DFT results

Within r²SCAN, interstitial H next to interstitial O in alpha-Al2O3 (R-3c) (charge -1) (remark: such values missed their lab check, which had only other elements) is found to have an initial-state Al 2p binding-energy shift from the perfect crystal (one atom 3.4 Å from the defect's centre) of -0.30 eV and an initial-state Al 2p binding-energy shift from the perfect crystal (one atom 5.2 Å from the defect's centre) of -0.74 eV.